We ran r²SCAN on triclinic BaCa2OsO6(O2) (P-1) and found that its E_form is -2.1 eV atom⁻¹.

We ran r²SCAN on orthorhombic LaPtAg (Pnma) and found that its E_form is -0.9 eV atom⁻¹.

We ran r2SCAN+rVV10 on (NH4)2PdBr6 (Fm-3m) and found that its E_form is -0.5 eV atom⁻¹.

We ran r²SCAN on tetragonal La5Ni2Ag (I4/mcm) and found that its E_form is -0.2 eV atom⁻¹.

We ran r²SCAN on BaAg(SO4)2 (C2/m) and found that its E_form is -1.7 eV atom⁻¹.

When Fr2PdF5 (P4/mmm) is calculated with r²SCAN, the E_form is -2.3 eV atom⁻¹.

We ran r2SCAN+rVV10 on monoclinic C6H5N3 (P2_1/m) and found that its E_form is 0.1 eV atom⁻¹.

We ran r2SCAN+rVV10 on Tl3U2PuTe6 (C2/m) and found that its E_form is -0.9 eV atom⁻¹.

When type-I clathrate Si (Pm-3n) is calculated with r²SCAN, the E_form is 0.1 eV atom⁻¹.

We ran r²SCAN on orthorhombic Sc3Pd4Sn4 (Immm) and found that its E_form is -0.7 eV atom⁻¹.

We ran r²SCAN on Fe5IrSi2 (P-4m2) and found that its E_form is -0.3 eV atom⁻¹.

We ran r²SCAN on orthorhombic ZnAlGe2As4 (Fmm2) and found that its E_form is -0.2 eV atom⁻¹.